Computed values

r2SCAN shifted to the HSE06 gap gives BaCs2O7V2 (R-3m, no. 166) a refractive index in the long-wavelength limit of 1.72, an ε∞ of 2.97, a refractive index n (λ = 589 nm) of 1.76, a birefringence Δn at long wavelengths of 0.062, a double refraction for 589 nm light of 0.064 and an Abbe value of 28.

r2SCAN+rVV10 shifted to the HSE06 gap gives GePtS4 (C2/m, no. 12) a refractive index in the long-wavelength limit of 3.11, an ε∞ of 9.70, a refractive index n (λ = 589 nm) of 3.67, a birefringence Δn at long wavelengths of 0.359, a double refraction for 589 nm light of 0.536 and an optical absorption edge at 1 μm⁻¹ (direct transitions only) of 2.24 eV.

r2SCAN shifted to the HSE06 gap gives B4Bi2O10Sr (P-1, no. 2) a refractive index in the long-wavelength limit of 1.89, an ε∞ of 3.58, a refractive index n (λ = 589 nm) of 1.93, a birefringence Δn at long wavelengths of 0.061, a double refraction for 589 nm light of 0.065 and an Abbe value of 33.

r2SCAN shifted to the HSE06 gap with spin–orbit coupling predicts that I4Li2Zn (Pnma, no. 62) has a refractive index in the long-wavelength limit of 2.03, an ε∞ of 4.11, a refractive index n (λ = 589 nm) of 2.09, a birefringence Δn at long wavelengths of 0.034, a double refraction for 589 nm light of 0.039 and an Abbe value of 22.

r2SCAN+rVV10 shifted to the HSE06 gap gives IO2RaSb (Cmcm, no. 63) a refractive index in the long-wavelength limit of 2.06, an ε∞ of 4.24, a refractive index n (λ = 589 nm) of 2.12, a birefringence Δn at long wavelengths of 0.089, a double refraction for 589 nm light of 0.095 and an Abbe value of 23.

r2SCAN+rVV10 shifted to the HSE06 gap predicts that Ag3P2Rb3 (R-3m, no. 166) has a refractive index in the long-wavelength limit of 2.61, an ε∞ of 6.83, a refractive index n (λ = 589 nm) of 3.22, a birefringence Δn at long wavelengths of 0.120, a double refraction for 589 nm light of 0.516 and an optical absorption edge at 1 μm⁻¹ (direct transitions only) of 2.01 eV.

r2SCAN shifted to the HSE06 gap gives HHoS (P-6m2, no. 187) a refractive index in the long-wavelength limit of 2.61, an ε∞ of 6.81, a refractive index n (λ = 589 nm) of 2.76, a birefringence Δn at long wavelengths of 0.030, a double refraction for 589 nm light of 0.059 and an optical absorption edge at 1 μm⁻¹ (direct transitions only) of 3.05 eV.

r2SCAN shifted to the HSE06 gap with spin–orbit coupling gives BaO7P2Pb (Pnma, no. 62) a refractive index in the long-wavelength limit of 1.74, an ε∞ of 3.03, a refractive index n (λ = 589 nm) of 1.77, a birefringence Δn at long wavelengths of 0.016, a double refraction for 589 nm light of 0.017 and an Abbe value of 43.

r2SCAN+rVV10 shifted to the HSE06 gap gives C9H7N3OS (P-1, no. 2) a refractive index in the long-wavelength limit of 1.97, an ε∞ of 3.87, a refractive index n (λ = 589 nm) of 2.11, a birefringence Δn at long wavelengths of 0.777, a double refraction for 589 nm light of 1.051 and an optical absorption edge at 1 μm⁻¹ (direct transitions only) of 3.10 eV.

r2SCAN shifted to the HSE06 gap predicts that F6In3Sc (I4/m, no. 87) has a refractive index in the long-wavelength limit of 1.96, an ε∞ of 3.86, a refractive index n (λ = 589 nm) of 2.07, a birefringence Δn at long wavelengths of 0.017, a double refraction for 589 nm light of 0.024 and an Abbe value of 12.

r2SCAN shifted to the HSE06 gap predicts that LiS3TlU (Cmcm, no. 63) has a refractive index in the long-wavelength limit of 2.36, an ε∞ of 5.55, a refractive index n (λ = 589 nm) of 2.50, a birefringence Δn at long wavelengths of 0.185, a double refraction for 589 nm light of 0.261 and an optical absorption edge at 1 μm⁻¹ (direct transitions only) of 2.51 eV.

r2SCAN shifted to the HSE06 gap gives F2NbO4Rb5 (Amm2, no. 38) a refractive index in the long-wavelength limit of 1.59, an ε∞ of 2.54, a refractive index n (λ = 589 nm) of 1.61, a birefringence Δn at long wavelengths of 0.001, a double refraction for 589 nm light of 0.001 and an Abbe value of 47.

r2SCAN+U shifted to the HSE06 gap predicts that MnSn3(PO4)4 (Pm) has a refractive index in the long-wavelength limit of 1.79, an ε∞ of 3.19, a refractive index n (λ = 589 nm) of 1.83, a birefringence Δn at long wavelengths of 0.023, a double refraction for 589 nm light of 0.042 and an optical absorption edge at 1 μm⁻¹ (direct transitions only) of 2.98 eV.

r2SCAN+rVV10 shifted to the HSE06 gap gives AsP2Rb2 (Fmmm, no. 69) a refractive index in the long-wavelength limit of 2.54, an ε∞ of 6.46, a refractive index n (λ = 589 nm) of 3.47, a birefringence Δn at long wavelengths of 0.793, a double refraction for 589 nm light of 3.294 and an optical absorption edge at 1 μm⁻¹ (direct transitions only) of 1.49 eV.

r2SCAN+rVV10 shifted to the HSE06 gap predicts that CdCsPrTe3 (Cmcm, no. 63) has a refractive index in the long-wavelength limit of 2.54, an ε∞ of 6.46, a refractive index n (λ = 589 nm) of 2.86, a birefringence Δn at long wavelengths of 0.145, a double refraction for 589 nm light of 0.298 and an optical absorption edge at 1 μm⁻¹ (direct transitions only) of 2.31 eV.

r2SCAN shifted to the HSE06 gap with spin–orbit coupling predicts that O5SrUZn (C2/c, no. 15) has a refractive index in the long-wavelength limit of 1.94, an ε∞ of 3.77, a refractive index n (λ = 589 nm) of 1.99, a birefringence Δn at long wavelengths of 0.065, a double refraction for 589 nm light of 0.064 and an Abbe value of 27.

r2SCAN shifted to the HSE06 gap gives Co2InSbTa2 (I-42d, no. 122) a refractive index in the long-wavelength limit of 4.41, an ε∞ of 19.4, a refractive index n (λ = 589 nm) of 6.04, a birefringence Δn at long wavelengths of 0.003, a double refraction for 589 nm light of 0.047 and an optical absorption edge at 1 μm⁻¹ (direct transitions only) of 1.47 eV.

r2SCAN shifted to the HSE06 gap gives ordered Mg0.5Cd0.5NpO4 (Cmmm, no. 65) a refractive index in the long-wavelength limit of 2.14, an ε∞ of 4.56, a refractive index n (λ = 589 nm) of 2.20, a birefringence Δn at long wavelengths of 0.318, a double refraction for 589 nm light of 0.362 and an Abbe value of 22.

r2SCAN+U shifted to the HSE06 gap gives Fe2K6O5 (Cm, no. 8) a refractive index in the long-wavelength limit of 1.76, an ε∞ of 3.10, a refractive index n (λ = 589 nm) of 1.83, a birefringence Δn at long wavelengths of 0.042, a double refraction for 589 nm light of 0.069 and an Abbe value of 12.

r2SCAN+U shifted to the HSE06 gap gives Br8CdNa2U (P2/m, no. 10) a refractive index in the long-wavelength limit of 1.82, an ε∞ of 3.30, a refractive index n (λ = 589 nm) of 1.86, a birefringence Δn at long wavelengths of 0.071, a double refraction for 589 nm light of 0.082 and an Abbe value of 24.

r2SCAN shifted to the HSE06 gap predicts that Hf2O5S2Y2 (I4/mmm, no. 139) has a refractive index in the long-wavelength limit of 2.18, an ε∞ of 4.74, a refractive index n (λ = 589 nm) of 2.24, a birefringence Δn at long wavelengths of 0.000, a double refraction for 589 nm light of 0.006 and an Abbe value of 25.

r2SCAN+rVV10 shifted to the HSE06 gap gives B2CuF8 (C2/m, no. 12) a refractive index in the long-wavelength limit of 1.39, an ε∞ of 1.92, a refractive index n (λ = 589 nm) of 1.39, a birefringence Δn at long wavelengths of 0.063, a double refraction for 589 nm light of 0.068 and an Abbe value of 92.

r2SCAN shifted to the HSE06 gap predicts that K2LaAcO4 (P2/m) has a refractive index in the long-wavelength limit of 1.83, an ε∞ of 3.35, a refractive index n (λ = 589 nm) of 1.86, a birefringence Δn at long wavelengths of 0.083, a double refraction for 589 nm light of 0.091 and an Abbe value of 36.

r2SCAN+rVV10 shifted to the HSE06 gap predicts that NpRbS3Zn (Cmcm, no. 63) has a refractive index in the long-wavelength limit of 2.23, an ε∞ of 4.98, a refractive index n (λ = 589 nm) of 2.40, a birefringence Δn at long wavelengths of 0.215, a double refraction for 589 nm light of 0.347 and an optical absorption edge at 1 μm⁻¹ (direct transitions only) of 2.50 eV.